Calculated properties

| compound | symmetry | method | remark | enthalpy of formation [eV atom⁻¹] |
|---|---|---|---|---|
| Ta3Nb2CrC6 | P3m1, #156 | MS-PBEl | doubtful: it includes the strain energy of another functional's geometry | -0.44 |
| MoSn4S10 | P-3m1, #164 | rMS-RPBEl | doubtful: it includes the strain energy of another functional's geometry | -0.26 |
| ordered Hf0.5Zr0.5SeTe | C2/m, #12 | optB88-vdW | - | -1.21 |
| HgZn3S3Te | R3m | N12 | - | -0.45 |
| cadmium metagermanate (CdGeO3) | R-3c, #167 | HSE06 | doubtful: it includes the strain energy of another functional's geometry | -1.43 |
| ZrScP4 | P6/mmm, #191 | BEEF-vdW | - | -0.38 |
| Hg4Se2STe | I-42m | r2SCAN | doubtful | -0.21 |
| SrCuGe | P6_3/mmc, #194 | PET-OMAD-S (machine-learned potential) | - | -0.43 |
| AgAuSn8 | C222, #21 | r2SCAN | - | 0.08 |
| HfSeHBr | R3m, #160 | LDA | - | -1.33 |
| Pd2CoIn | P4/mmm, #123 | r2SCAN | - | -0.28 |
| Sc3As4 | I-43d, #220 | r2SCAN | - | -1.04 |